{"formula": "Cs₂H₂SSe", "sg": "P-1", "xc": "r2SCAN", "remark": "doubtful", "hole mass (harmonic mean over directions) [m_e]": 1.194}
{"formula": "PbFAt", "sg": "P4/nmm", "xc": "rev-vdW-DF2", "energy of formation [eV/atom]": -1.58}